First-principles data

PBEsol at r2SCAN's lattice predicts that the hydrogen-calcium pair (H(i)–Ca(La)) in rhombohedral perovskite lanthanum aluminate (defect charge 0, C1 point symmetry) has a d(H–O) at the defect of 1.010 Å and a H···A distance (A = nearest acceptor faced by the defect H, here O) of 1.678 Å.